Calculated properties

r2SCAN meta-GGA gives the Ge_Ti–Ti_Ge double antisite in full-Heusler Ru2TiGe (charge: 0) an E_f (close antisite pair) of 1.57 eV.
r2SCAN meta-GGA predicts that the Co_Pd–Pd_Co double antisite in tetragonal CoPdP (space group P4/nmm) (charge: 0) has an E_f (close antisite pair) of 1.75 eV.
r2SCAN meta-GGA predicts that the F_Ir–Ir_F double antisite in orthorhombic iridium tetrafluoride (space group Fdd2) (charge: 0) (remark: ends as another defect, in which an exchanged atom lies far from the site that it was given) has an E_f (close antisite pair) of 3.75 eV.
r2SCAN meta-GGA predicts that the Rh_Si–Si_Rh double antisite in tetragonal DyRh2Si2 (space group I4/mmm) (charge: 0) has an E_f (close antisite pair) of 3.19 eV.
r2SCAN meta-GGA gives the C_Sc–Sc_C double antisite in tetragonal Sc3C4 (space group P4/mnc) (charge: 0) (remark: ends as another defect, in which an exchanged atom lies far from the site that it was given) an E_f (close antisite pair) of 6.23 eV.
r2SCAN meta-GGA gives Nb and Sr on each other's sites in Sr5Nb4O15 (space group P-3c1) (charge: 0) an E_f (close antisite pair) of 3.30 eV.
r2SCAN meta-GGA gives paired Cu-on-V and V-on-Cu antisites in brannerite-type copper metavanadate (space group C2/m) (charge: 0) an E_f (close antisite pair) of 2.35 eV.
r2SCAN meta-GGA gives the Ti_W–W_Ti double antisite in cubic TiW7 (space group Im-3m) (charge: 0) an E_f (close antisite pair) of -0.07 eV.
r2SCAN meta-GGA predicts that the Ti_Zr–Zr_Ti double antisite in orthorhombic ZrTi2N (space group Cmmm) (charge: 0) has an E_f (close antisite pair) of 0.66 eV.
r2SCAN meta-GGA predicts that the Ga_Sn–Sn_Ga double antisite in hexagonal Ba5Ga5Sn (space group P-6m2) (charge: 0) has an E_f (close antisite pair) of 1.12 eV.
r2SCAN meta-GGA gives the H_O–O_H double antisite in monoclinic calcium acid pyrophosphate (space group C2/c) (charge: 0) (remark: ends as another defect, in which an exchanged atom lies far from the site that it was given) an E_f (close antisite pair) of 6.38 eV.
r2SCAN meta-GGA predicts that the Ga_Ni–Ni_Ga double antisite in hexagonal ZrNiGa (space group P-62m) (charge: 0) has an E_f (close antisite pair) of 1.15 eV.
r2SCAN meta-GGA gives the Ni_Si–Si_Ni double antisite in hexagonal Ba2NiSi3 (space group P-62m) (charge: 0) an E_f (close antisite pair) of 2.29 eV.
r2SCAN meta-GGA predicts that the Sb_Sn–Sn_Sb double antisite in hexagonal SrRh6Sn3Sb (space group P-6m2) (charge: 0) has an E_f (close antisite pair) of 0.14 eV.
r2SCAN meta-GGA gives the Ba_Ir–Ir_Ba double antisite in monoclinic barium iridate (space group C2/c) (charge: 0) an E_f (close antisite pair) of 5.30 eV.
r2SCAN meta-GGA predicts that La and Ta on each other's sites in monoclinic LaTaO4 (space group P21/c) (charge: 0) has an E_f (close antisite pair) of 3.19 eV.
r2SCAN meta-GGA gives the C_Ta–Ta_C double antisite in orthorhombic tantalum hemicarbide (space group Pnnm) (charge: 0) (remark: ends as another defect, in which an exchanged atom lies far from the site that it was given) an E_f (close antisite pair) of 14.77 eV.
r²SCAN+rVV10 predicts that the Cs_U–U_Cs double antisite in orthorhombic Cs5U2S4ICl8 (space group Immm) (charge: 0) has an E_f (close antisite pair) of 3.01 eV.
r2SCAN meta-GGA gives Hf and Zr on each other's sites in Hf7ZrO16 (space group I-4m2) (charge: 0) an E_f (close antisite pair) of 0.00 eV.
r2SCAN meta-GGA gives the Co_Ta–Ta_Co double antisite in C15 TaCo2 (charge: 0) an E_f (close antisite pair) of 0.91 eV.
r2SCAN meta-GGA gives Be and Si on each other's sites in chalcopyrite BeSiAs2 (space group I-42d) (charge: 0) an E_f (close antisite pair) of 0.99 eV.
r2SCAN meta-GGA gives the Au_La–La_Au double antisite in hexagonal LaAu2 (space group P6/mmm) (charge: 0) (remark: ends as another defect, in which an exchanged atom lies far from the site that it was given) an E_f (close antisite pair) of 3.85 eV.
r2SCAN meta-GGA predicts that the Ge_Si–Si_Ge double antisite in triclinic Ni8GeSi7 (space group P-1) (charge: 0) has an E_f (close antisite pair) of 0.00 eV.
r²SCAN+rVV10 gives the Sb_Zn–Zn_Sb double antisite in hexagonal La6ZnSb2 (space group P-62m) (charge: 0) an E_f (close antisite pair) of 0.57 eV.
r2SCAN meta-GGA predicts that the Ir_Y–Y_Ir double antisite in monoclinic Y5Ir2 (space group C2/c) (charge: 0) has an E_f (close antisite pair) of 4.68 eV.
r2SCAN meta-GGA predicts that the Ti_W–W_Ti double antisite in orthorhombic TiW (space group Amm2) (charge: 0) has an E_f (close antisite pair) of 0.07 eV.
r²SCAN+rVV10 predicts that the Ca_Sr–Sr_Ca double antisite in orthorhombic Sr2CaP4 (space group Fdd2) (charge: 0) has an E_f (close antisite pair) of 0.06 eV.
r2SCAN meta-GGA predicts that the Cu_Ni–Ni_Cu double antisite in L10 NiCu (charge: 0) has an E_f (close antisite pair) of -0.31 eV.
r2SCAN meta-GGA predicts that the Al_Lu–Lu_Al double antisite in L12 LuAl3 (space group Pm-3m) (charge: 0) has an E_f (close antisite pair) of 3.40 eV.
r2SCAN meta-GGA predicts that the Ga_Pd–Pd_Ga double antisite in orthorhombic LaPdGa (space group Pnma) (charge: 0) has an E_f (close antisite pair) of 0.52 eV.
r2SCAN meta-GGA predicts that the Nb_Sb–Sb_Nb double antisite in Cr3Si-type Nb3Sb (charge: 0) has an E_f (close antisite pair) of 2.92 eV.
r2SCAN meta-GGA gives the As_Sb–Sb_As double antisite in cubic Al8SbAs7 (space group F-43m) (charge: 0) an E_f (close antisite pair) of -0.25 eV.